Simulation summary

AK13 run on HfSn3S8 (space group Pm), Nb substituting for Sn (site 2 of 3), 1 in 6 (remark: doubtful: the moment doesn't fit the electron count, so bands are partly filled on this k-mesh) finished: total spin magnetic moment of the cell = 0.785 μB, largest single-site spin moment (m_max) = 0.641 μB
DFT (LDA) run on VPd(100) surface (space group #129), film 18.3 angstroms in thickness finished: electronic DOS in a window of about ±0.2 eV centered on the Fermi energy = 1.196 states/eV per atom